[optB86b-vdW] polar orthorhombic HfO2 (100) (space group Pca2_1, no. 29), 10.4 Å film: electron affinity = 3.2 eV; vs measured: HfO2 (phase not stated): electron affinity 2.7 eV
[DFT (PBEsol)] Heusler AlFe2Mn (space group Fm-3m, no. 225), Mo substitutional on Fe (Mo_{Fe}), 1 in 16 (remark: not the ground state): lattice constant a = 5.636 Å, mean distance from the doped site to its 8 nearest neighbours = 2.493 Å, change in volume per atom = 1.952 %